BaCuSi2P3 [P2_1/m, #11]
functional: r2SCAN shifted to the HSE06 gap
refractive index in the long-wavelength limit: 3.05
optical permittivity ε_opt: 9.32
n at 589 nm: 3.52
birefringence Δn at long wavelengths: 0.338
Δn(589 nm): 0.620
energy at which direct absorption first reaches 1 per micrometre: 2.06 eV

Ag3SbSe4 [Pmn21]
functional: r2SCAN+rVV10 shifted to the HSE06 gap
refractive index in the long-wavelength limit: 3.08
optical permittivity ε_opt: 9.46
n at 589 nm: 3.63
birefringence Δn at long wavelengths: 0.081
Δn(589 nm): 0.984
energy at which direct absorption first reaches 1 per micrometre: 0.93 eV

KWF5 [C2/c, #15]
functional: r2SCAN+U shifted to the HSE06 gap
refractive index in the long-wavelength limit: 1.46
optical permittivity ε_opt: 2.13
n at 589 nm: 1.48
birefringence Δn at long wavelengths: 0.047
Δn(589 nm): 0.047
energy at which direct absorption first reaches 1 per micrometre: 4.23 eV

Sr2CaBr6 [P42/mnm]
functional: r2SCAN+rVV10 shifted to the HSE06 gap
refractive index in the long-wavelength limit: 1.71
optical permittivity ε_opt: 2.94
n at 589 nm: 1.74
birefringence Δn at long wavelengths: 0.025
Δn(589 nm): 0.026
Abbe no.: 35

C20H20N6O8Zn [P-1]
functional: r2SCAN+rVV10 shifted to the HSE06 gap
refractive index in the long-wavelength limit: 1.83
optical permittivity ε_opt: 3.33
n at 589 nm: 1.88
birefringence Δn at long wavelengths: 0.489
Δn(589 nm): 0.569
Abbe no.: 18

TlCd(NO2)3 [R3, #146]
functional: r2SCAN shifted to the HSE06 gap
refractive index in the long-wavelength limit: 1.83
optical permittivity ε_opt: 3.35
n at 589 nm: 1.87
birefringence Δn at long wavelengths: 0.004
Δn(589 nm): 0.007
Abbe no.: 26

Na2LiIrH6 [P-3m1, #164]
functional: r2SCAN shifted to the HSE06 gap
refractive index in the long-wavelength limit: 1.76
optical permittivity ε_opt: 3.09
n at 589 nm: 1.79
birefringence Δn at long wavelengths: 0.044
Δn(589 nm): 0.049
Abbe no.: 30

KNpF6 [Fm-3m, #225]
functional: r2SCAN shifted to the HSE06 gap
refractive index in the long-wavelength limit: 1.36
optical permittivity ε_opt: 1.85
n at 589 nm: 1.37
Abbe no.: 54
energy at which direct absorption first reaches 1 per micrometre: 6.54 eV
calculated absorption edge offset above Eg: 3.01 eV